Calculated properties

NaSbTe2 (Fdd2, No. 43)
functional: LAK
remark: doubtful: it includes the strain energy of another functional's geometry
ΔE relative to the C2/c configuration: 3.531 meV per atom

NiPd3Au3Al (Ama2, No. 40)
functional: GGA-PBEsol
ΔE relative to the C2/c configuration: -15.40 meV per atom

Al2TaC2 (C2/m, No. 12), ordered C2/m structure
functional: SCAN
remark: doubtful: it includes the strain energy of another functional's geometry
ΔE relative to the C2/c configuration: 3.884 meV per atom

YScTe4 (C2, No. 5)
functional: PET-OMAD-S (machine-learned potential)
ΔE relative to the C2/c configuration: -1.823 meV per atom

Pb3S2Te (C2/m, No. 12), ordered Immm structure
functional: LAK
remark: doubtful: it includes the strain energy of another functional's geometry
ΔE relative to the C2/c configuration: 5.413 meV per atom

LuInCl6 (C2/m, No. 12)
functional: r2SCAN+D3(BJ)
ΔE relative to the C2/c configuration: 2.720 meV per atom